Simulation summary

Ru(0001) surface with a 1/4 ML p(2×2) oxygen adlayer in hcp hollow sites, surface Ru atom (bonded to O and 9 Ru, and to Zr of the adsorbate; 1.2 Å below the adsorbate-free surface's top heavy atom) beside intact adsorbed Zr(NMe2)4, adsorbate coverage of 0.99 per nm²; r2SCAN+rVV10; bond distance R(Ru–O): 2.07 Å; shortest Ru–Ru bond length: 2.52 Å; Ru-Ru bond length (max): 2.81 Å; Ru–Zr(ads) bond length: 2.83 Å